Computed values

At the HSE06 on r2SCAN geometries level, a Ga atom (with a share of the trapped electrons; neighbours O at 1.85, 1.89 and 1.92 Å; nearest metal Zn at 2.47 Å; 4.17 Å from the defect) at interstitial H (charge -1; as a hydroxyl; nearest metals Zn at 2.4 Å, Ga at 2.4 Å, Zn at 2.5 Å, Zn at 2.7 Å and Zn at 2.7 Å) in amorphous Ga-Zn oxide (Ga:Zn = 1:5) (remark: such values missed their lab check; a learned potential made the glass; metals trap two of the electrons, and in HSE06 such forms are almost never as stable as charge +1; includes a lasting rearrangement of the glass) shows a ⁷¹Ga NMR quadrupolar coupling parameter C_Q of -19.3 MHz and an electric-field-gradient (EFG) asymmetry η of 0.58.